First-principles data

r²SCAN gives SrMg2Ga2 [I4/mmm] a density of states at the Fermi energy of 0.42 per eV per atom. r²SCAN gives AgPd15Fe4 [P4/mmm] a density of states at the Fermi energy of 0.61 per eV per atom. r²SCAN predicts that GaCu3Ge [Pmmn] has a density of states at the Fermi energy of 0.26 per eV per atom. r²SCAN gives Co5Ni6Ir [Immm] a density of states at the Fermi energy of 0.63 per eV per atom. r²SCAN predicts that In3Lu5 [P63/mcm] has a density of states at the Fermi energy of 1.02 per eV per atom. r²SCAN+rVV10 predicts that Cr2ScTe4 [C2/m] has a density of states at the Fermi energy of 0.36 per eV per atom. r²SCAN predicts that TaNiIrAl [F-43m] has a density of states at the Fermi energy of 0.62 per eV per atom. r²SCAN predicts that Ni3Sb [Pmmn] has a density of states at the Fermi energy of 0.70 per eV per atom. r²SCAN predicts that Sn11Y5 [Immm] has a density of states at the Fermi energy of 0.40 per eV per atom. r²SCAN predicts that Mn20Si12C [P2/m] has a density of states at the Fermi energy of 0.44 per eV per atom. r²SCAN predicts that Ti3PdTe6 [R-3] has a density of states at the Fermi energy of 0.48 per eV per atom. r²SCAN predicts that Al6IrRh5 [Cmmm] has a density of states at the Fermi energy of 0.27 per eV per atom. r²SCAN gives Zn3AgPd [P21/m] a density of states at the Fermi energy of 0.25 per eV per atom. r²SCAN predicts that Sn3FeLa [I4mm] has a density of states at the Fermi energy of 0.46 per eV per atom. r²SCAN predicts that GaIn2RhSc3Ge2 [Amm2] has a density of states at the Fermi energy of 0.31 per eV per atom. r²SCAN gives Pt12Fe3Cr [P4/mmm] a density of states at the Fermi energy of 0.87 per eV per atom. r²SCAN predicts that ScBC [Immm] has a density of states at the Fermi energy of 0.11 per eV per atom. r²SCAN predicts that IrY2Si3 [P63/mmc] has a density of states at the Fermi energy of 0.24 per eV per atom. r²SCAN+rVV10 gives V2TaTe6 [C2/m] a density of states at the Fermi energy of 0.37 per eV per atom. r²SCAN gives Pd3NiTi2HfAs4 [Pm] a density of states at the Fermi energy of 0.16 per eV per atom. r²SCAN gives SrMgNi8Sn4 [I422] a density of states at the Fermi energy of 0.52 per eV per atom. r²SCAN gives YAuIn [P-62m] a density of states at the Fermi energy of 0.34 per eV per atom. r²SCAN gives CuAl2-type NiTa2 [I4/mcm] a density of states at the Fermi energy of 0.85 per eV per atom. r²SCAN predicts that IrRhMg2O6 [R3] has a density of states at the Fermi energy of 0.29 per eV per atom. r²SCAN gives Mg2Ba2GeSi [P4mm] a density of states at the Fermi energy of 0.081 per eV per atom. r²SCAN predicts that ScMgPd4Ga2 [R-3m] has a density of states at the Fermi energy of 0.34 per eV per atom. r²SCAN+rVV10 gives Mo3WTe2S6 [P-6m2] a density of states at the Fermi energy of 0.064 per eV per atom. r²SCAN gives Zn5Au7La [Imm2] a density of states at the Fermi energy of 0.34 per eV per atom. r²SCAN gives Sc3RuPt2 [P-3m1] a density of states at the Fermi energy of 0.62 per eV per atom. r²SCAN gives ZnPd14Ni [Amm2] a density of states at the Fermi energy of 1.02 per eV per atom. r²SCAN gives RhPtSn2 [P-3m1] a density of states at the Fermi energy of 0.38 per eV per atom. r²SCAN predicts that Y8GeSe3S4 [R-3m] has a density of states at the Fermi energy of 0.38 per eV per atom.